Calculated properties

* SrAuAs (space group P-6m2), (11-20) surface, 8.9 Å film: HSE06 (remark: doubtful: it includes the strain energy of another functional's geometry) surface formation energy 0.76 J/m^2
* In1 Se3 Y1 (space group P21/m, no. 11), (010) surface plane, 4.1 Å thick: r2SCAN surface formation energy 0.35 J/m^2
* Co2 Fe2 Mn3 (space group R-3m, no. 166), (11-20) surface plane, 4.8 Å thick: PBEsol (remark: doubtful) surface formation energy 3.44 J/m^2
* L10 VRh, (110) surface plane, 15.3 Å thick: vdW-DF (remark: doubtful: it includes the strain energy of another functional's geometry) surface formation energy 2.39 J/m^2
* orthorhombic calcium metaplumbate, (100) surface plane, 5.9 Å thick: MACE-MPA-0 (machine-learned potential) surface formation energy 0.83 J/m^2
* vanadium tetraphosphide (space group C2/c, no. 15), (001) surface plane, 8.1 Å thick: PBEsol surface formation energy 1.16 J/m^2
* W3Mo (space group P4/nmm), (100) surface, 9.4 Å film: HSE06 (remark: doubtful: it includes the strain energy of another functional's geometry) surface formation energy 4.42 J/m^2
* Al3 Co1 Ni3 Pt1 (space group P4mm, no. 99), (110) surface plane, 6.0 Å thick: PBEsol surface formation energy 2.05 J/m^2